Calculated properties

Compound  Symmetry  Case  Theory  e²qQ/h for ⁶⁹Ga [MHz]  Voronoi spin population of the atom [electrons]
wurtzite gallium(III) nitride  #186  nickel on the gallium site, charge -1, spin 1, about C1 symmetry, nucleus: Ga with 4 N at 1.90 to 1.96 Å, 3.17 Å from the atom with the most spin  DD-PBE0 on HSE06 geometries  -12.6  0.002
β-gallia  #12  defect pair of magnesium on the gallium site and hydrogen at an interstitial site, charge +1, spin 1/2, on the Ga site with 6 O at a mean 2.00 Å, about C1 symmetry, nucleus: Ga with 4 O at 1.80 to 1.92 Å, 1.92 Å from the atom with the most spin  DD-PBE0 on HSE06 geometries  33.2  -0.005
InGaZnO4 (IGZO)  #10  defect pair of fluorine on the oxygen site and lithium on the zinc site, Ga and Zn ordered in rows, charge +2, spin 1, on the O site with 3 In and 1 Zn at a mean 2.12 Å, about C1 symmetry, nucleus: Ga with 5 O at 1.87 to 2.11 Å, 1.91 Å from the atom with the most spin  r²SCAN on HSE06 geometries  -14.0  -0.011